Zr2BiAs (P63/mmc, hexagonal) | optB88-vdW | density of states within about 0.4 eV of the Fermi level: 0.365 states/eV per atom
Fe2PdNi (I4/mmm, tetragonal) | PBEsol | lattice constant a: 3.615 Å | lattice constant c: 7.354 Å | density: 9.566 g/cm³ | mean distance to the nearest neighbour: 2.556 Å | shortest distance between two atoms: 2.556 Å
TiPt2S2Se4 (P-3m1, trigonal), I(Se) (site 1 of 2), 1 in every 16 substituted | r2SCAN+SOC | density of states within about 0.4 eV of the Fermi level: 0.399 states/eV per atom
V6CrOs3Ru2 (Immm, orthorhombic) | PET-OMat-S (machine-learned potential) | volume: 13 Å³ per atom
CdHgTe2 (I-42d, tetragonal) | Stillinger-Weber (force field) | volume: 34 Å³ per atom
cobalt(III) chloride (R-3, rhombohedral), two-dimensional structure, 3 monolayers | rev-vdW-DF2 | ionization energy: 6.7 eV
LaGa2 (Fd-3m, cubic), Pb(Ga), dopant: Pb, 3.12% | AM05 | density of states within about 0.4 eV of the Fermi level: 0.574 states/eV per atom
MgSn2O5 (Cmc21) | r2SCAN | formation energy: -2.1 eV per atom
CoCu8 (I4/mmm, tetragonal) | PBEsol+DMFT | theoretical band gap: 0.0 eV
MgRuO4 (Pnc2, orthorhombic), neutral Ru(Mg), pure-element reservoirs, 24-atom supercell | r2SCAN+D3(BJ)-ATM | formation energy: 2.0 eV
Ni7Si (Fm-3m), neutral C interstitial, 32-atom cell | r2SCAN (remark: doubtful) | net spin moment of the cell: 12.29 μB
Fe5Ni (P-1) | r2SCAN | lattice constant a: 2.869 Å | lattice constant b: 4.745 Å | lattice constant c: 5.671 Å | density: 8.030 g/cm³ | mean distance to the nearest neighbour: 2.469 Å | mean distance from Ni to its 8 nearest neighbours: 2.472 Å